{"compound": "monoclinic NiMnO2F2", "space_group": "P2/c", "method": "HSE06", "highest zone-centre vibrational wavenumber from HSE06, excluding the LO shift [cm-1]": 738, "IR intensity of the strongest mode (HSE06) [km/mol per formula unit]": 1485, "HSE06 total integrated infrared absorption intensity per unit volume [km/mol per Å³]": 55.08, "HSE06 intensity of the strongest IR band as a share of the total IR intensity [%]": 44, "position of the strongest IR peak (HSE06) [cm-1]": 556}
{"compound": "hexagonal FeTa3S6", "space_group": "P6322", "method": "r2SCAN+rVV10", "heat of formation [eV/atom]": -1.18}
{"compound": "cubic YCu6O8I", "space_group": "Fm-3m", "method": "r2SCAN", "heat of formation [eV/atom]": -1.22}
{"compound": "monoclinic Ga4SnSe7", "space_group": "Pc", "method": "perturbation theory (r2SCAN)", "electronic dielectric constant supplied to AMSET": 6.8}
{"compound": "AgMgInSe3", "space_group": "Cm", "method": "r2SCAN+rVV10 with independent particles and HSE06's gap", "variation of the optical absorption onset with polarisation [eV]": 0.51, "high-frequency dielectric constant ε∞ in the independent-particle approximation": 6.12, "photovoltaic efficiency limit for an absorber thickness of 500 nm [%]": 26.7, "α at λ = 589 nm [per μm]": 5.08}
{"compound": "Ba4GeP4", "space_group": "P-43n", "method": "r2SCAN+rVV10", "lattice thermal conductivity κa at room temperature from r2SCAN BTE calculations [W m-1 K-1]": 2.38, "phonon thermal conductivity along b at room temperature from r²SCAN Boltzmann transport calculations [W m-1 K-1]": 2.38, "lattice thermal conductivity along [001] at room temperature obtained by solving the BTE with r2SCAN force constants [W m-1 K-1]": 2.38, "Λ at κ_cum/κL = 0.5 (r2SCAN phonon BTE, 300 K) [nm]": 111.5, "isotopically pure average lattice thermal conductivity at room temperature (r2SCAN, BTE) [W m-1 K-1]": 2.38, "four-phonon contribution to the total scattering rate of heat-carrying phonons at room temperature (BTE, r2SCAN) [%]": 5.9}
{"compound": "tetragonal Ga2BiAs", "space_group": "P-4m2", "system": "(112) surface plane", "method": "r2SCAN+rVV10", "ionization energy [eV]": 4.48}
{"compound": "Cu4TiS4", "space_group": "I-42m", "method": "r2SCAN", "mass density [g/cm³]": 4.62, "energy above the lowest-energy combination of other phases [meV/atom]": -51, "cohesive energy of the solid [eV/atom]": 4.29}
{"compound": "cubic FeN (iron mononitride)", "space_group": "F-43m", "method": "r2SCAN", "site magnetic moment (max.) [μ_B]": 3.18, "spontaneous magnetization [T]": 0.00, "min(E_non-FM) − EFM [meV per magnetic atom]": -261}
{"compound": "monoclinic Hf2Mo2C3", "space_group": "C2/m", "method": "r2SCAN", "cell volume per atom [Å³/atom]": 12.7}
{"compound": "orthorhombic Ti4BeN2", "space_group": "Cmcm", "method": "r2SCAN", "net spin moment [μB/atom]": 0.00}
{"compound": "monoclinic K2Sb3S6", "space_group": "C2/m", "system": "wavelength: 633, thickness: 10", "method": "r2SCAN+rVV10", "lowest of the three principal plasma energies [eV]": 0.51, "second-highest principal plasma energy divided by the highest": 0.99, "energy width ΔE of the transparent range above the lowest plasmon resonance [eV]": 1.10, "power reflection coefficient at 633 nm [%]": 29, "localised surface plasmon Q factor (−ε1/ε2) for 633 nm light": 0.00, "lightness index L*": 62}